Computed values

| compound | space group | case | functional | frequency of the lowest Γ-point optical mode (negative values denote imaginary frequencies) [1/cm] |
|---|---|---|---|---|
| HgZn3SeSTe2 | Cm | - | DFT (PBE) | 24.81 |
| Sn2BiNbO6 | P4/mmm | - | MACE-MPA-0 (machine-learned potential) | -220.8 |
| Ti2CO2 | I-4m2 | - | PBE+D3(BJ) | 170.0 |
| InGaS2 | P-3m1 | - | PBE+D3(BJ) | 21.72 |
| In2GaAlSb4 | R3m | - | PET-OMat-S (machine-learned potential) | 27.82 |
| SiGe | Cm | pressurized to 0.5 GPa | DFT (PBEsol) | 85.26 |
| WSTe | P-6m2 | biaxially strained by +2.4% in the (0001) plane | PET-MAD-S 1.6+D3(BJ) (machine-learned potential) | 18.99 |
| SnSb2Te4 | - | atomically thin sheet | DFT (PBEsol) | 32.76 |